* tetragonal MoCuAl4 in P4/mmm, vanadium dopant on a Mo site, substituted fraction x = 1/4: HSE03 electronic density of states near the Fermi level (within about 0.4 eV) 0.419 states/eV per atom, near-EF spin polarization 5.23 %, maximum site-projected spin moment 2.549 Bohr magnetons
* trigonal Mg7In2Ga in P3m1: DFT-HSE06 electronic density of states near the Fermi level (within about 0.4 eV) 0.320 states/eV per atom
* hexagonal Pt2Te in P63/mmc: HISS electronic density of states near the Fermi level (within about 0.4 eV) 0.344 states/eV per atom
* rhombohedral Y4Zn3Ga in R-3m, neutral V_Y (next to 1 Ga and 7 Zn), 32-site supercell: DFT-r2SCAN electronic density of states near the Fermi level (within about 0.4 eV) 0.735 states/eV per atom